Compound, Symmetry, System, Functional, PM-state E_gap (DMFT) [eV], DFT+DMFT mass enhancement factor, DMFT-calculated electronic heat capacity coefficient per f.u. [mJ/(mol K²)], Largest PM-state long-lived site magnetic moment along one axis calculated with DMFT [μ_B], Largest single-axis instantaneous local moment from dynamical mean-field theory [μ_B], measured
Co3Si, No. 194, "double counting: fixed, kelvin: 600", "PBEsol+DMFT at 600 K with a fixed double counting, paramagnetic", 0.0, 1.7, 22.9, 0.4, 1.47, "Co3Si (phase not stated): band gap 0 eV (metallic, no gap)"